DFT results

## TaCoAl (#74)
r²SCAN results
ΔE_f: -0.37 eV atom⁻¹

## Ti3NbCd2AlPbC2 (R-3m)
r2SCAN+rVV10 results
volume: 16.3 Å³ per atom